DFT (PBEsol) gives SrMg2InGe (I4mm) a minimum optical phonon frequency ω_min at the Γ point (imaginary modes negative) of 85.69 1/cm, a phonon-limited basal-plane resistivity at 300 K of 13.74 uOhm cm, a phonon-limited resistivity along the c axis at 300 K of 32.27 uOhm cm, an e-ph coupling constant of 0.242 and a conduction-electron mean free path at 300 K of 13.92 nm.
DFT (r2SCAN) gives LaO2 (C2/m) a minimum optical phonon frequency ω_min at the Γ point (imaginary modes negative) of 103.2 1/cm.
DFT (PBEsol) gives CuPtZr4 (I422) a minimum optical phonon frequency ω_min at the Γ point (imaginary modes negative) of 105.0 1/cm.
SevenNet-l3i5 (machine-learned potential) gives GeHfMo (Pnma) (+1.5% uniaxial strain along [010], other dimensions held) a minimum optical phonon frequency ω_min at the Γ point (imaginary modes negative) of 67.90 1/cm.
PET-OMat-S (machine-learned potential) gives PbS2Se3Sn4 (Imm2) a minimum optical phonon frequency ω_min at the Γ point (imaginary modes negative) of -70.03 1/cm.
PET-OMat-S (machine-learned potential) gives Ni5Pt (P-6m2) a minimum optical phonon frequency ω_min at the Γ point (imaginary modes negative) of 50.29 1/cm.
DFT (PBEsol) predicts that SbScSe (I4/mmm) (on the lattice of ScAsSe) has a minimum optical phonon frequency ω_min at the Γ point (imaginary modes negative) of -51.81 1/cm.
DFT (r2SCAN) predicts that BaFGaSi (P4/nmm) (on the lattice of BaAlSiF) (remark: doubtful: a control may not isolate what it is meant to, or may not be quite as described) has a minimum optical phonon frequency ω_min at the Γ point (imaginary modes negative) of 51.76 1/cm.
MACE-MPA-0 (machine-learned potential) gives Mo3Sn2V6Zn (Immm) (on the lattice of V6Mo3Al2Zn) a minimum optical phonon frequency ω_min at the Γ point (imaginary modes negative) of 88.75 1/cm.
PET-OMat-S (machine-learned potential) gives PtCuGa2 (I-4m2) a minimum optical phonon frequency ω_min at the Γ point (imaginary modes negative) of 55.52 1/cm.
DFT (PBEsol) gives MgS6V2 (C2/m) (+3% biaxial strain in the (001) plane) a minimum optical phonon frequency ω_min at the Γ point (imaginary modes negative) of 68.62 1/cm.
DFT (PBEsol) predicts that rutile-type O2Zr (at 8 GPa) has a minimum optical phonon frequency ω_min at the Γ point (imaginary modes negative) of 55.93 1/cm and a lattice thermal conductivity perpendicular to the c axis at 300 K of 13.47 W m⁻¹ K⁻¹. Experiment gives O2Zr (phase not stated) at ambient pressure a thermal conductivity of 2 W/(m K) (typical value).
PET-OMAD-S (machine-learned potential) gives CdHgS4Zn2 (I-4) a minimum optical phonon frequency ω_min at the Γ point (imaginary modes negative) of 50.06 1/cm.
DFT (PBEsol) predicts that InLaSe3 (Pnma) has a minimum optical phonon frequency ω_min at the Γ point (imaginary modes negative) of 38.87 1/cm.
PET-OMat-S (machine-learned potential) gives AsO6SnV (P312) (remark: not the ground state) a minimum optical phonon frequency ω_min at the Γ point (imaginary modes negative) of 163.6 1/cm.
DFT (r2SCAN) predicts that MnPt5 (Cmmm) (+2% biaxial strain in the (010) plane) has a minimum optical phonon frequency ω_min at the Γ point (imaginary modes negative) of 94.65 1/cm.